According to DFT (PBEsol), the band of the O-H stretch of hydrogen-bonded OH bonded to Si (the lower in wavenumber of 2 such; one mode per cell) at the reacting site after the step Hf-O-H* + ZnEt2 → Hf-O-ZnEt* + C2H6 (earlier: HfCl4 binds at O-H and loses Cl as HCl, then H2O replaces the grafted group's Cl with OH, releasing HCl (three times)) on Q³ α-cristobalite SiO2(101) surface (4.9 SiOH nm⁻²) (computational cell 1.6 nm² in area) (remark: such values missed their lab check in r2SCAN+rVV10; another conformer than in r2SCAN+rVV10; the product may have lower forms) has a harmonic vibrational wavenumber ν̃ of 2789 1/cm.